Compound, Symmetry, Case, Functional, Remark, Result
"H-covered Ru(0001) (θ = 1 ML, fcc sites)", -, "N atom (in C7H20NSi, which has no bond to the surface; bonded to H, 2 C and Si) of reacted SiMe3(NEt2) (turned into C7H20NSi (with H from the slab, with no bond to the surface)), coverage 0.99 per nm²", PBEsol ΔSCF on r2SCAN+rVV10 geometries, "not checked against measurements; other products may be lower; the hole is probably overscreened in this small cell; a charge-transfer final state, so the main line may lie higher", "core-level N 1s binding-energy shift (relative to N bonded to 2 C and Si in gaseous SiMe3(NEt2), after adding the adsorbate-free surface's work function) 3.18 eV"
amorphous In-Ga-Zn-O (In:Ga:Zn = 2:1:3), -, "O vacancy (charge +1; the missing O was bonded to 1 In, 1 Ga and 1 Zn; nearest metals Ga at 2.0 Å, Zn at 2.2 Å, In at 2.3 Å, In at 2.9 Å and Zn at 3.2 Å)", r²SCAN, not checked against measurements; a learned potential made the glass; this form is never the stable one in HSE06, "RMS field spread σ_B of the whole In, Ga and H EPR hyperfine pattern about its center of gravity 67.0 mT; residual In, Ga and H hyperfine-induced ESR width without the dominant nucleus (SD of the full spectrum about its centre) 24.1 mT; spin delocalization (participation ratio, fraction of the ~160-atom cell) 0.050"
elemental silicon, #227, "ordered alloy with zinc at a site fraction x = 1/16 on the silicon sublattice, neutral Si15Zn cell of symmetry F-43m, in shear on (111) along [11-2], other stresses relaxed", GGA-PBEsol, -, Cauchy shear stress at 1.4% shear strain 0.44 GPa; Cauchy shear stress at 3.5% shear strain 1.03 GPa; Cauchy shear stress at 7% shear strain 2.07 GPa; Cauchy shear stress at 10.5% shear strain 3.11 GPa; Cauchy shear stress at 14% shear strain 4.04 GPa; Cauchy shear stress at 17.5% shear strain 4.78 GPa
interstitial hydrogen in amorphous indium zinc oxide (In:Zn = 2:1), -, "charge +1, as a hydroxyl whose O is bonded to In at 2.13 Å, Zn at 2.25 Å, In at 2.28 Å, with the next O 1.58 Å from H", r²SCAN, a learned potential made the glass; this method's wavenumbers just missed their lab check, harmonic wavenumber of the O–H stretching mode 2667 cm^-1; length of the O–H bond 1.018 Å; q_Bader(H) 0.62 e
reaction MoH2(Cp)* → MoH2* + (Cp)* on Si-terminated tetragonal MoSi2(112), -, -, rev-vdW-DF2, this method missed its lab check; a much lower path may exist; the saddle is mainly another motion than the bond's breaking, "E_TS − E_IS, with the adsorbed reactant as initial state 1.73 eV"
amorphous In-Ga-Zn-O (In:Ga:Zn = 1:2:1), -, "O atom (bonded to 2 Ga and 1 Zn; to 3 Ga and 1 Zn without the defect; 2.66 Å from the defect) at an O vacancy holding two H (charge 0; as two H on metals; the missing O was bonded to 1 In, 2 Ga and 1 Zn; nearest metals Ga at 1.8 Å, Ga at 2.1 Å, In at 2.1 Å, Zn at 2.6 Å and Zn at 3.6 Å)", HSE06 on r2SCAN geometries, such values missed their lab check; a learned potential made the glass, ¹⁷O quadrupole coupling C_Q (eQV_zz/h) -4.81 MHz
Ni(acac)2(ad) → Ni(CH3C(O)CHC(CH2)O)(acac)(ad) + H(ad) on the (111) face of nickel, -, acac: acetylacetonate, harmonic transition-state theory on optB88-vdW//rev-vdW-DF2, the same calculation in rev-vdW-DF2 missed its lab check on barriers, "200 °C forward rate constant, log10(k/s⁻¹) 9.8; 300 °C forward rate constant, log10(k/s⁻¹) 10.5; 400 °C forward rate constant, log10(k/s⁻¹) 11.0; common logarithm of the rate constant of the back reaction in s⁻¹ per site, at 300 °C and unit coverages 6.7; log10 of the probability of reaction per surface impingement from the gas at 300 °C 0.0"
regular Hf-O bond near the interface of monoclinic HfO2(001) on amorphous SiO2, -, "0.3 Å into the monoclinic HfO2 from interface 1, total charge 0, reaction: Hf-O + H2 → Hf-H + H-O", RPBE, one path at one site in one model; not checked against measurements, barrier for the forward reaction 1.68 eV; reverse activation energy 0.60 eV; reaction energy ΔE_r (E_FS − E_IS) 1.08 eV
La-doped wurtzite AlN with La on 8.33% of cation sites, -, "(0001) film at -2% biaxial strain, one quasi-random Al44La4N48 cell", LDA, not checked against measurements, "static dielectric constant in the c-plane, strain-clamped 9.64; c-axis static dielectric constant, strain-clamped 11.54"
t-ZrO2:Cr (P42/nmc) with 18.8% Cr on the cation sublattice and 4.69% charge-compensating V_O on the O sublattice, -, "stress-free, one quasi-random Zr26Cr6O61 cell", r2SCAN+rVV10, "the tetragonal cell is distorted, and is tetragonal only on average", mean q_B(Cr) 1.86 e; mean q_B(Zr) 2.68 e; mean q_B(O) -1.33 e
oxygen vacancy in TaN(001)/amorphous SiO2/TaN(001) capacitor stack with 4.0 nm⁻² of additional oxygen, -, "3.9 Å from the electrode's outer plane at interface 2, in the amorphous SiO2, at a site bonded to 2 Si, 8.0×10¹³ per cm²", r²SCAN, one site in one model; unstable Bader basins, defect-induced gain in Bader electrons of the electrode -0.02
LaAuSb2, #129, r2SCAN structure, r2SCAN + Boltzmann transport with a constant mean free path, "this method missed its lab check; without dispersion, so weakly bound layers or chains may lie too far apart; the mean Hall coefficient's sign depends on the scattering that is assumed; the bands' parts of the mean Hall coefficient nearly cancel, so unequal scattering could change even its sign; so anisotropic that a polycrystal's value can lie far from the mean", "ordinary Hall coefficient for B ∥ a and ω_cτ ≪ 1 at 295 K (R_H < 0 for electrons) 1.60 ×10⁻¹⁰ m³/C; weak-field ordinary Hall constant at 295 K for a c-axis field (positive if hole-like) 3.49 ×10⁻¹⁰ m³/C; 295 K ordinary Hall coeff. (low field, avg. over directions, − for electrons, + for holes) 2.23 ×10⁻¹⁰ m³/C"